Calculated properties

1. MoV (Fd$\bar{3}$m): HSE03 density of states within about 0.2 eV of the Fermi level 0.763 states/eV per atom, mean Fermi velocity 5.867 10⁵ m/s
2. Ga$_3$AlCr (R$\bar{3}$m): SevenNet-0 (machine-learned potential) energy of formation -0.13 eV per atom